Computed values

gas-phase dissociative ionization e⁻ + YCl2(SMe) → YCl2 + SMe⁺ (rearranged) + 2 e⁻ by CCSD(T)//ωB97X-D3(BJ) (remark: not checked against measurements) -> thermodynamic threshold (T = 0 K) 11.65 eV
gas-phase dissociative electron attachment e⁻ + MgH(NEt2) → Mg(NEt2) + H⁻ by B2GP-PLYP-D3(BJ)//ωB97X-D3(BJ) (remark: not checked against measurements) -> thermodynamic threshold (T = 0 K) 2.41 eV